formula & symmetry & functional & cohesive energy by diffusion Monte Carlo [eV per atom] \\
\hline
Ba3Ca2Si2N6 & C2/c & diffusion Monte Carlo on cohesion (with LDA's fixed nodes) & 4.87 \\